Computed values

[HSE06] Li3Mn2Cr2O8 (No. 2): computed least direct gap = 2.80 eV